Calculated properties

| Compound | Space group | Method | Remark | Result | observed |
|---|---|---|---|---|---|
| Al₂O₃ (aluminium oxide) | R3̄, rhombohedral | DD-r2SCANH | - | calculated bandgap 10.0 eV | Al2O3 (α, R-3c): band gap = 8.8 eV (300 K) |
| ScNbV4 | F-43m | PET-OMAD-S (machine-learned potential) | without LO-TO splitting | highest Γ-point phonon frequency 307 cm^-1 | - |
| Rh (metallic rhodium) | P6₃/mmc, hexagonal | HSE06 | doubtful | DOS near E_F (about ±0.2 eV) 1.052 states/eV per atom | - |
| Bi2O2BrI | P4mm | MS1 | doubtful: it includes the strain energy of another functional's geometry | ΔE_f -1.0 eV/atom | - |